Calculated properties

| Formula | Space group | experiment | Functional | Result |
|---|---|---|---|---|
| MnRh4 | I4/m, no. 87 | - | r²SCAN | calculated density 11.29 g/cc; energy relative to competing phases 13 meV per atom; cohesive energy per atom 5.17 eV/atom; density of states at the Fermi level 1.15 per eV per atom |
| Rb2CdSiSe4 | I-42m, no. 121 | - | r2SCAN+rVV10 | calculated density 4.55 g/cc; energy relative to competing phases 4 meV per atom; cohesive energy per atom 3.36 eV/atom |
| Y3FeO6 | Cmc21, no. 36 | - | r2SCAN+U | calculated density 5.22 g/cc; energy relative to competing phases 16 meV per atom |
| Pd8Se | I4/mmm, no. 139 | - | r²SCAN | calculated density 11.32 g/cc; energy relative to competing phases 75 meV per atom; cohesive energy per atom 3.95 eV/atom; density of states at the Fermi level 1.32 per eV per atom |
| In2S3 | R-3c | In2S3 (I41/amd): cohesive energy = 3.45 eV per atom (heats of formation); In2S3 (β, I41/amd): density = 4.613 g/cm³ (single crystal) | r²SCAN | calculated density 4.85 g/cc; energy relative to competing phases 21 meV per atom; cohesive energy per atom 3.48 eV/atom |
| GeAsSe | C2/m, no. 12 | GeAsSe (orthorhombic): density = 5.03 g/cm³ (calculated from X-ray cell) | rev-vdW-DF2 | calculated density 5.02 g/cc; energy relative to competing phases 71 meV per atom |
| Sc4CSb2 | I4/mmm, no. 139 | - | r²SCAN | calculated density 4.93 g/cc; energy relative to competing phases -22 meV per atom; cohesive energy per atom 5.11 eV/atom; density of states at the Fermi level 0.70 per eV per atom |
| La2SiN3 | C2/m, no. 12 | - | r²SCAN | calculated density 5.63 g/cc; energy relative to competing phases 257 meV per atom; cohesive energy per atom 5.77 eV/atom |
| ScHf2N3 | Immm, no. 71 | - | r²SCAN | calculated density 10.71 g/cc; energy relative to competing phases -1 meV per atom; cohesive energy per atom 7.23 eV/atom; density of states at the Fermi level 0.25 per eV per atom |
| Zr4Pd2N | Fd-3m, no. 227 | - | r²SCAN | calculated density 8.08 g/cc; energy relative to competing phases 0 meV per atom; cohesive energy per atom 6.12 eV/atom; density of states at the Fermi level 0.64 per eV per atom |
| Ag2BeSnSe4 | I-42m, no. 121 | - | r2SCAN+rVV10 | calculated density 5.68 g/cc; energy relative to competing phases 54 meV per atom; cohesive energy per atom 3.46 eV/atom |
| Sb4PSe7 | P-3m1, no. 164 | - | rev-vdW-DF2 | calculated density 5.74 g/cc; energy relative to competing phases 75 meV per atom; density of states at the Fermi level 0.30 per eV per atom |